First-principles data

[PBE0-D3(BJ)//ωB97X-D3(BJ)] the gas-phase dissociation SnH2(tBu) → SnH(tBu) + H (remark: not checked against measurements): BDE at 0 K = 2.05 eV
[r²SCAN on HSE06 geometries] quartz (silica) (space group P3221), Nb-for-Si substitution (Nb(Si)), charge -1, spin 1, about C2 symmetry, nucleus: Nb with 4 O at 1.97 to 2.02 Å, part of the defect and with the most spin (remark: transition-metal guests' couplings missed their lab check; much of the isotropic part may be the PAW potential's error; the PAW potential put a test molecule's isotropic part far off; the orbital term is left out, and may be large; in a test radical the isotropic part was over 25% off the all-electron value): isotropic HFCC of niobium-93 = 22.6 MHz
[optB88-vdW on rev-vdW-DF2 geometries] clean α-Al2O3(0001) surface, ordered monolayer of the phosphonic acid C12H27O3P (R-PO(OH)2 → RPO3H* + H*, R = dodecyl, H* on a surface anion), 2.56 molecules per nm², 1 per cell (remark: not checked against measurements; protons moved, so the layer isn't quite the equation's product; includes a rearrangement of the surface): average reaction energy per adsorbate (uncoated surface and gas as reference, negative = favourable) = -5.65 eV
[ωB97M-V//ωB97X-D3(BJ)] gaseous SnCl3(OCH2CF3), name: trichloro(2,2,2-trifluoroethoxo)tin (remark: not checked against measurements): vertical IP = 11.37 eV, adiabatic ionization energy = 10.47 eV, vertical electron affinity = 1.06 eV, adiabatic electron affinity E_ea = 2.52 eV, vertical electron detachment energy of the anion = 3.93 eV
[HSE06-D3//r²SCAN+rVV10] TMA on the clean Cu2O(111) surface, coverage 0.81 per nm², intact (remark: not checked against measurements; counts from the monomer, though the vapour can be largely dimers; at best metastable, as a reacted form is lower in r2SCAN+rVV10): E_ads (negative for stable adsorption) = -2.68 eV
[r²SCAN] (-201) twin boundary in m-ZrO2 (remark: not checked against measurements): interfacial work of separation = 1.84 J m-2
[HSE06 (partly with r²SCAN force constants) + T-matrix and Boltzmann transport] B4 zinc oxide, Sb-for-Zn substitution (Sb(Zn)), charge +3, no free-carrier scattering, 1e20 defects/cm³, averaged over directions (remark: the same calculation in r2SCAN missed its lab check on dopants that give free carriers; the change in the bonds probably reaches beyond the atoms calculated): κ_L (300 K, defect mass perturbation only) = 44.5 W/mK
[PBEsol + dilute-defect thermodynamics] Ta2Si (ditantalum silicide) (space group I4/mcm), vacant Ta site (Va(Ta)) (remark: not checked against measurements): effective defect formation energy in the stoichiometric compound at low temperature = 2.78 eV
[PBEsol on HSE06 geometries] Al2O3 on 4H-SiC(0001), mean line of the regular Si atoms inside the 4H-SiC in a stack (remark: one small model of the interface; the frozen core made Si's shifts 12% too large in test molecules): RMS deviation of per-atom initial-state Si 2p shifts from their mean = 0.06 eV
[PBEsol on rescaled RPBE geometries] Ni (nickel) (space group Fm-3m), bound vacancy–carbon pair, ferromagnetic (remark: not checked against measurements): log10 of the vacancy concentration per host atom required to trap 50% of the C at 100 °C = -2.6, log10 of the vacancy concentration per host atom required to trap 50% of the C at 400 °C = -1.8, log10 of the vacancy concentration per host atom required to trap 50% of the C at 800 °C = -1.5
[r²SCAN + Landauer transport] asymmetric 21.8° grain boundary (1 -5 3)/(1 -17 5) (Σ21) in L12 Al3Sc (remark: this method missed its lab check on pure metals' clean boundaries): Sharvin-corrected specific resistance = 1.65 fΩ m², average reflection probability R for electrons incident from the (1 -5 3) grain = 48.2 %, average reflection probability R for electrons incident from the (1 -17 5) grain = 48.8 %, G/A (Landauer) = 0.2945 ×10¹⁵ S/m²
[r²SCAN+rVV10] unpassivated Rh(111) surface, reaction O2 → O* + O* (dissociative adsorption), 0.99 nm² cell (remark: r2SCAN+rVV10's magnetism here may be an artefact): R(O-O) in the transition-state geometry, bond broken = 1.71 Å, lower limit of the transition-state imaginary frequency = 462 1/cm
[PBEsol ΔSCF on r²SCAN+rVV10 geometries] Si(100)-(2×1):F with F–Si–Si–F dimers, C atom (in C2H5; bonded to 3 H and C) of reacted GaEt3 (split into C4H10FGa (with F from the slab, with no bond to the surface) and C2H5 (on Si)), coverage 0.85 per nm² (remark: its lab check passed, but had no case like this; other products may be lower): C 1s core ionization energy (relative to the vacuum level of the surface with no adsorbate, calibrated using one experimental peak) = 290.48 eV
[scalar-relativistic r²SCAN] isolated neutral Hf–W atom pair, lowest electronic state found: HOMO eigenvalue at an interatomic distance of 1.5 Å = -3.13 eV, HOMO eigenvalue at an interatomic distance of 1.6 Å = -3.75 eV, HOMO eigenvalue at an interatomic distance of 1.8 Å = -3.40 eV, HOMO eigenvalue at an interatomic distance of 2 Å = -3.98 eV, HOMO eigenvalue at an interatomic distance of 2.2 Å = -4.09 eV
[HSE] zinc-blende GeSi, Br interstitial (Br(i)), an ordered alloy, in the lowest form on its migration path (remark: a rival form or path lies close; not checked against measurements): relaxation volume of the defect with charge +1, electron chemical potential at the VBM = 27.6 Å3, ΔV_rel (q = +1, E_F = E_C) = 24.8 Å3
[ωB97M(2)//PBE0-D3(BJ)] gas-phase reaction Al(N(CH3)2)I2 → AlHI2 + CH3NCH2 (remark: not checked against measurements): Δ_rH(298 K) = 187.9 kJ/mol
[rev-vdW-DF2] skutterudite iridium triphosphide (space group Im-3) (remark: not checked against measurements): ΔG_f at T = 200 °C (harmonic, reference states: solid Ir, black P) = -0.616 eV atom⁻¹, ΔG_f at T = 300 °C (harmonic, reference states: solid Ir, black P) = -0.609 eV atom⁻¹, ΔG_f at T = 400 °C (harmonic, reference states: solid Ir, black P) = -0.601 eV atom⁻¹
[optB88-vdW//rev-vdW-DF2] dissociation of adsorbed Cu(CH3CH(CH2)NC(CH3)NCH(CH3)CH3) into adsorbed Cu and adsorbed CH3CH(CH2)NC(CH3)NCH(CH3)CH3 on Al-terminated θ-CuAl2(001) (remark: the same calculation in rev-vdW-DF2 missed its lab check; the saddle has no imaginary mode on a rigid slab; the surface itself rearranges): activation energy from the adsorbed reactant = 0.60 eV
[ωB97M-V//ωB97X-D3(BJ)] gas-phase ion-pair formation e⁻ + InMe3(OMe2) → InMe3⁻ + Me2O⁺ + e⁻ (remark: not checked against measurements): thermochemical threshold at 0 K = 10.06 eV
[r²SCAN+rVV10] bare a-InGaZnO4, reaction H2O → OH* + H* (dissociative adsorption), 1.16 nm² cell (remark: this method missed its lab check on barriers; one patch of a glass that a learned potential made): activation energy from the adsorbed state = 0.07 eV, ΔE‡ relative to separated reactants = -1.39 eV, ΔE‡_rev = 0.11 eV
[HISS] a C dangling bond (backed by three Si, a C adatom over a second-layer C) with N in place of the C near the interface of SiO2 on the polar faces of 4H-SiC, 0.4 Å into the amorphous SiO2 from interface 1, the Si face, (0001), of 4H-SiC against SiO2 (remark: one site in one model; one charge is only metastable; includes a wider rearrangement of the stack; the same calculation in HSE06 missed its lab check): (-1/-2) charge transition level above the VBM of 4H-SiC = 3.73 eV
[r²SCAN+SOC + Boltzmann transport with a constant mean free path] CrB-type niobium monoboride (space group Cmcm), r2SCAN structure, axes c < a < b (remark: not checked against measurements): three-axis-averaged transverse orbital Δρ/ρ(0) at Bℓ = 100 T nm (ℓ the mean free path) = 1.3 %, three-axis-averaged transverse orbital Δρ/ρ(0) at Bℓ = 1000 T nm (ℓ the mean free path) = 49 %, orbital Δρ_∥/ρ_0 averaged over three axes at Bℓ = 100 T·nm = 0.80 %, orbital Δρ_∥/ρ_0 averaged over three axes at Bℓ = 1000 T·nm = 27 %
[GGA-PBEsol] 6-atom Nb cluster on the Ru(0001) surface, lowest form found, unreacted with the surface (remark: the same calculation in r2SCAN+rVV10 missed its lab check; a larger cell may hold a lower, longer shape): −E_form per atom of the adsorbed cluster, relative to isolated adatoms (positive = stable) = -0.14 eV, detachment energy of one atom to an isolated adatom = -0.21 eV, formation energy per atom relative to the bulk metal = 0.19 eV, splitting energy into 4-atom + 2-atom adsorbed clusters = -0.16 eV, splitting energy into 3-atom + 3-atom adsorbed clusters = -0.37 eV
[r²SCAN+rVV10] free-standing 1T-ZrS2 monolayer with Ti at the Zr site (remark: not checked against measurements): formation energy when neutral (from hcp Ti and hcp Zr) = 1.07 eV
[PBEsol on r²SCAN+rVV10 geometries] perovskite CaTiO3 with 1 Y for Ti and 1 Ta for Ti in 8 formula units, lowest arrangement found, stress-free, space group P1, pseudocubic axes a ≤ b ≤ c (remark: this method missed its lab check): ion-clamped dielectric constant in the a direction = 5.58, electronic dielectric constant ε_∞ along b = 5.60, ε_∞ along c = 5.40
[B2GP-PLYP-D3(BJ)//ωB97X-D3(BJ)] the gas-phase ion-pair formation e⁻ + TeS2 → TeS⁺ + S⁻ + e⁻ (remark: not checked against measurements): thermochemical threshold at 0 K = 9.13 eV
[r²SCAN] surface vacancy V_Al on Al-terminated Al3Hf(001) (D0_22 structure), top atoms shifted to the lowest form found in the cut's own cell (remark: not checked against measurements): effective formation energy E_f,eff at T = 300 °C, referenced to the stoichiometric bulk = 0.19 eV
[RPA@PBEsol//r²SCAN+rVV10] H2S adsorbed on bare θ-TaN(0001), ending in Ta, coverage 1.12 per nm², intact (remark: not checked against measurements; the surface is metastable, as it has a lower form; at best metastable, as a reacted form is lower in r2SCAN+rVV10): E_ads (negative for stable adsorption) = -1.40 eV
[r²SCAN + Landauer transport] N at the symmetric Σ9 (114)[1-10] tilt GB in Mo (bcc), interstitial, 2.37 solute atoms per nm² (remark: this method missed its lab check on pure metals' clean boundaries): added area-specific resistance vs. the undoped boundary = 0.078 fΩ m², Sharvin-corrected specific resistance = 0.968 fΩ m², 1 − T̄ (T̄ = mean electron transmission probability) = 54.3 %, G/A (Landauer) = 0.5612 ×10¹⁵ S/m²
[ωB97M-V//ωB97X-D3(BJ)] the gas-phase dissociation AsH2(NEtMe)⁻ → AsH(NEtMe)⁻ + H (remark: not checked against measurements; the ion is at best metastable): energy change on dissociation at 0 K = 1.19 eV
[r²SCAN + defect scattering theory] TiSi2 (titanium disilicide) (space group Fddd), B interstitial (B(i)), with a the shortest axis and c the longest (remark: not checked against measurements): orientationally averaged specific residual resistivity (dilute limit) = 5.89 μΩ cm per at.%, Δρ_0,a/c in the dilute limit = 4.81 μΩ cm per at.%, specific residual resistivity along the b axis (dilute limit) = 5.61 μΩ cm per at.%, specific residual resistivity along the c axis (dilute limit) = 7.24 μΩ cm per at.%
[r²SCAN ΔSCF on r²SCAN+rVV10 geometries] fluorinated anatase TiO2(001), with 4.7 terminal F per nm², surface Ti atom (bonded to F and 4 O; 1.4 Å below the surface's top heavy atom; one of 6 alike) (remark: its lab check passed, but had no case like this; the real surface's full reconstruction is left out; its calibration, in a metal, may not carry over; less sure for a transition metal in a compound): Ti 2p3/2 binding energy (referenced to the vacuum level, calibrated to one measured line) = 464.35 eV